DFT results

Q: What does a collision-limit estimate on ωB97M(2)//PBE0-D3(BJ) give for the gas-phase reaction AuMe(NCMe) → AuMe + MeCN (NCMe: acetonitrile) (remark: not checked against measurements)?
A: The maximum possible log10 k∞ at 200 °C, k∞ in s⁻¹ is 4.6, the maximum possible log10 k∞ at 300 °C, k∞ in s⁻¹ is 6.8 and the maximum possible log10 k∞ at 400 °C, k∞ in s⁻¹ is 8.3.

Q: What does RPBE on r2SCAN+rVV10 geometries give for an isolated Ca atom on unsupported graphene with a tetravacancy centred on one C site, its three neighbours also missing (remark: the same calculation in r2SCAN+rVV10 missed its lab check)?
A: The adsorption energy at the most stable site, relative to the isolated atom (positive = bound) is 3.09 eV, the ETS (through-sheet penetration, free atom = 0) is -2.03 eV, the relative energy of the deepest site (zero: adatom on pristine sheet) is -2.73 eV and the energy at the top of the pass-through path measured from the adatom state on the pristine monolayer is -1.67 eV.

Task: estimate the r2SCAN with semicore states result for a Ga atom (bonded to 4 O at 1.80 to 1.90 Å) in amorphous In-Ga-Zn oxide (In:Ga:Zn = 1:3:6) (defect-free, quenched sample 4) (remark: such values missed their lab check; a learned potential made the glass).
Answer: C_Q(⁷¹Ga) -15.2 MHz

Task: estimate the rev-vdW-DF2//r2SCAN+rVV10 result for HfCl4 adsorbed on a full inhibitor layer of butanethiol (bound by BuSH → C4H9S* + ½ H2; 5.7 per nm²) on clean Ru(0001) surface (1.57 nm² supercell) (remark: not checked against measurements).
Answer: molecular adsorption energy, E(surface + molecule) − E(surface) − E(molecule) -0.30 eV